{"compound": "TlSnS3", "space_group": "P-1", "method": "r²SCAN+rVV10", "DOS effective mass md* of the conduction band [mₑ]": 0.96, "effective density of states in the conduction band at 300 K [cm⁻³]": 2.4e+19, "energy separation to the next conduction band [eV]": 0.80, "effective mass of holes [mₑ]": 1.4, "m*_DOS,h [mₑ]": 2.6, "effective density of states in the valence band at 300 K [cm⁻³]": 1.1e+20}
{"compound": "Ba2Ag(BO3)2", "space_group": "C2/m", "method": "r²SCAN", "DOS effective mass md* of the conduction band [mₑ]": 8.2, "effective density of states in the conduction band at 300 K [cm⁻³]": 5.9e+20, "E(next same-spin CB) − E(lowest CB) [eV]": 3.54, "effective mass of holes [mₑ]": 0.89, "m*_DOS,h [mₑ]": 7.4, "effective density of states in the valence band at 300 K [cm⁻³]": 5e+20}
{"compound": "hexagonal K₂Pb₃(CO₃)₃F₂", "space_group": "P6₃/mmc", "method": "r²SCAN+rVV10", "DOS effective mass md* of the conduction band [mₑ]": 0.65, "effective density of states in the conduction band at 300 K [cm⁻³]": 1.3e+19, "energy separation to the next conduction band [eV]": 0.24, "effective mass of holes [mₑ]": 1.5, "m*_DOS,h [mₑ]": 4.4, "effective density of states in the valence band at 300 K [cm⁻³]": 2.3e+20}
{"compound": "rhombohedral Ca₃EuI₈", "space_group": "R3̄m", "method": "r²SCAN+rVV10", "DOS effective mass md* of the conduction band [mₑ]": 0.78, "effective density of states in the conduction band at 300 K [cm⁻³]": 1.7e+19, "E(next same-spin CB) − E(lowest CB) [eV]": 0.00, "exchange splitting between the conduction band minima of the two spin channels [eV]": 0.15, "m*_DOS,h [mₑ]": 33, "effective density of states in the valence band at 300 K [cm⁻³]": 4.8e+21}